Computed values

BaCu2SnSe4 (Ama2) / r2SCAN+rVV10 / electron density-of-states effective mass: 0.20 m₀ / CB effective density of states at 300 K: 2.2e+18 cm⁻³ / energy of the next conduction band above the lowest one: 0.62 eV / valence-band hole effective mass: 1.5 m₀ / hole density-of-states effective mass: 2.8 m₀ / hole effective density of states (Nv) at 300 K: 1.2e+20 cm⁻³
orthorhombic TiNb₁₄Pt (Cmmm) / r2SCAN meta-GGA / site-projected magnetic moment of Ti: 0.56 μB
tetragonal Rb₂CoF₄ (I4/mmm) / r2SCAN+U / energy offset ΔE to the next same-spin valence band: 0.02 eV
monoclinic Ca₃Al₃P (P2₁/m) / r2SCAN meta-GGA / electronic DOS at the Fermi energy: 0.29 per eV per atom
tetragonal Ti₄IrZn (P4/mmm), 193Ir Mössbauer effect / r2SCAN meta-GGA / δIS (Ir, rel. to Ir metal): 1.40 mm/s
orthorhombic LaRh₂P (Cmcm) / r2SCAN meta-GGA / compression modulus: 143 GPa
orthorhombic Cs₂BeVS₄ (Fddd) / r2SCAN+rVV10 / ωp: 1.15 eV / root-mean-square Fermi velocity: 1.98 ×10⁵ m/s / product of resistivity and mean free path: 80.9 ×10⁻¹⁶ Ω m² / minimum plasma frequency: 0.23 eV / Drude plasma energy (maximum over directions): 1.96 eV / ρ × λ (best axis): 28.1 ×10⁻¹⁶ Ω m²
orthorhombic Sr₂AlTiS₅ (Cmc2₁) / r2SCAN meta-GGA / stiffness matrix element C11: 124 GPa / stiffness matrix element C12: 30.2 GPa / stiffness matrix element C13: 34.3 GPa / stiffness matrix element C22: 76.0 GPa / stiffness matrix element C23: 40.0 GPa / stiffness matrix element C33: 74.7 GPa
tetragonal Na₂SrPuF₈ (I4̄m2) / HSE06 hybrid DFT / theoretical min. direct gap: 3.95 eV
LaCu2 (P6/mmm) / r2SCAN meta-GGA / dip position in the reflection spectrum: 490 nm / reflectivity at the dip: 39 %
hexagonal YNi₂Sb (P6₃/mmc) / r2SCAN meta-GGA / cell volume per atom: 17.4 Å3/atom
orthorhombic La₃Cu₁₁ (Immm) / r2SCAN meta-GGA / imaginary part of the interband dielectric function at 3 eV: 11 / imaginary part of the interband dielectric function at 5 eV: 6.0